Computed values

Calculations on α-MnS with r2SCAN, quasi-harmonic to first order yield a r²SCAN orientation-averaged coefficient of linear thermal expansion at 300 K of 14.6 ppm/°C, a r²SCAN mean coefficient of linear thermal expansion (CLTE) between 300 and 1000 K of 15.3 ppm/°C and a r2SCAN Grüneisen parameter γ at 300 K of 1.61.